* orthorhombic perovskite scandium orthoaluminate, arsenic atom occupying an oxygen lattice site (As_{O}) (site 1 of 2), 1 in 24: DD-RSH-CAM calculated ε(lowest unoccupied) − ε(highest occupied) 2.896 eV, net magnetic moment of the simulation cell (spin only) 1 μ_B, maximum atom-resolved spin moment 0.378 μ_B
* rhombohedral AgAl4Co2(11-20) (R-3m), 4.2 Å film: r2SCAN meta-GGA (remark: doubtful) vacuum work function 4.4 eV
* monoclinic Co4Hf2ScSi4 (C2/m), zirconium atom occupying a hafnium lattice site (Zr_{Hf}), 1 in 6: HSE06 hybrid DFT energy of substitution -0.1 eV
* tetragonal Bi2MgO6 (P42/mnm), gold atom occupying a bismuth lattice site (Au_{Bi}), 1 in 8: DFT-LDA (remark: doubtful: it includes the strain energy of another functional's geometry) energy of substitution 3.6 eV